First-principles data

Task: estimate the r2SCAN result for Ag2 Al1 Cu1 [#156].
Answer: lowest optical phonon at the zone centre (negative if imaginary) 56.61 cm⁻¹

Task: estimate the PBE result for Hf1 Ni1 Si1 [#216].
Answer: lowest optical phonon at the zone centre (negative if imaginary) 238.3 cm⁻¹

Task: estimate the PBE result for MgCdSe2 [R3m] (on the lattice of MgZnSe2).
Answer: lowest optical phonon at the zone centre (negative if imaginary) 24.98 cm⁻¹

Q: What does PET-MAD-S 1.6+D3(BJ) (machine-learned potential) give for Al1 B1 N1 P1 [#156] (uniaxial strain ∥ [1-100]: -1.5%, transverse dimensions constant)?
A: The lowest optical phonon at the zone centre (negative if imaginary) is 196.0 cm⁻¹.